DFT results

MnCrO6Se in No. 4 by r2SCAN+U+rVV10 -> V/N 13 A^3/atom
Ca2Pt3O8 in R-3m by DFT (r2SCAN) -> density 7.67 g/cc, ΔE vs. competing phases -19 meV atom⁻¹, E_coh per atom 4.92 eV per atom